DFT results

| Formula | System | Method | Remark | Result |
|---|---|---|---|---|
| interstitial H near the SiO2/GaN(1-100) interface | 3.3 Å into the amorphous SiO2 from interface 1, bonded to 1 O at charge +1, bonded to 1 Si at charge -1 | r2SCAN | one site in one model; one charge is only metastable; its depth differs with its charge; the same calculation in HSE06 missed its lab check | thermodynamic charge transition level ε(+1/0) referenced to the GaN valence band maximum 3.99 eV; thermodynamic charge transition level ε(+1/-1) referenced to the GaN valence band maximum 2.49 eV |
| V_O + S near the Al2O3/GaN(0001) interface | 0.8 Å into the amorphous Al2O3 from interface 1, the Ga face, (0001), of GaN against Al2O3 | TASK | one site in one model; one charge is only metastable; the same calculation in HSE06 missed its lab check | thermodynamic charge transition level ε(+1/0) referenced to the GaN valence band maximum -0.62 eV |
| interstitial H near the Si3N4/GaN(1-100) interface | 3.4 Å into the amorphous Si3N4 from interface 2, bonded to 1 N at charge +1, bonded to 1 Si at charge -1 | HISS | one site in one model; a metastable level in HSE06; the H stays a proton, with its electrons on the stack's own atoms; the same calculation in HSE06 missed its lab check | thermodynamic charge transition level ε(0/-1) referenced to the GaN valence band maximum 3.14 eV |
| interstitial O near the Al2SiO5/GaN(0001) interface | 1.3 Å into the amorphous Al2SiO5 from interface 2, the N face, (000-1), of GaN against Al2SiO5, bonded to 2 Al + 1 Si at charge +2, bonded to 3 Al at charge -2 | HSE06 | one site in one model; a metastable level; the defect moves or rebonds away from this site; its depth differs with its charge; this method missed its lab check | thermodynamic charge transition level ε(0/-1) referenced to the GaN valence band maximum 2.75 eV; E_CBM(GaN) − ε(0/-1) 0.46 eV; 0/-1 trap level above the valence band edge of amorphous Al2SiO5 3.68 eV; trap level (0/-1) below EC of a-Al2SiO5 2.04 eV |